First-principles data

As measured, CuInTe2 (I-42d) has a band gap of 0.95 eV (chalcopyrite, 298 K). When chalcopyrite copper indium telluride is calculated with Hartree-Fock, the calculated E_gap is 6.7 eV.
We ran PBEsol on cubic molybdenum germanide (MoGe) (P213, #198) and found that its near-Fermi-level density of states (DOS, window half-width ≈ 0.2 eV) is 0.735 states/eV per atom.